Calculated properties

## rhombohedral ScGeSe3 [R-3], light: lamp, lifetime: 1, gap: HSE06, bands: semilocal
HSE06, with r²SCAN's spin-orbit correction results
theoretical bandgap of the PV cell absorber: 1.81 eV

## Nb5B6 [Cmmm], (081) surface
DFT-r2SCAN results
work function: 4.5 eV